Calculated properties

## Ta2W2S7Te (P1), neutral W vacancy (5-fold site), 24-atom cell
r2SCAN+D3(BJ) results
mean radial shift ⟨Δr⟩ of the defect's first neighbours (negative if inward): 0.009 angstrom
largest host-atom relaxation distance: 0.534 angstrom

## TiMn₂Sb (Fm3̄m, #225), Ge_{Sb} center, substitution level 1/8
PBEsol+DMFT results
largest long-lived d-shell local moment in the paramagnetic state: 0.614 μ_B
highest instantaneous on-site magnetic moment of the d electrons: 1.996 μ_B

## ZrBrCl (R3m, #160), isolated sheet, number of layers: 3
rVV10 results
remark: doubtful
ionization potential (IP): 4.26 eV

## Ta₂NbN₃ (P6̄, #174), Pb_{Nb} center, substitution level 1/6
LAK results
remark: doubtful: it includes the strain energy of another functional's geometry
substitution energy E_sub: 7.21 eV

## In₂Al₅As₆Sb (Cm, #8), As_{Al}× center (site 2 of 5), supercell of 42 atoms
hybrid DFT (HSE06) results
computed widest gap in the density of states around E_F: 0.994 eV
computed energy separation between the highest filled and lowest empty states: 0.994 eV

## Hf₂NbGe(110) slab (P4/mmm, #123), 4.9 Å thick
MACE-MPA-0 (machine-learned potential) results
γ_surf: 1.58 J/m²

## Zr5CoSb3 (P63/mcm), Ti substituting for Zr (17-fold site), 1 in 20
hybrid DFT (HSE06) results
density of states within about 0.4 eV of the Fermi energy: 0.520 states/eV per atom

## Sr₂Au₃Zn₄Sn (P4̄m2, #115), V_{Zn}× center (site 2 of 3), pure-element reservoirs, 30-atom supercell
hybrid DFT (HSE06) results
remark: doubtful: it includes the strain energy of another functional's geometry
formation energy: 0.78 eV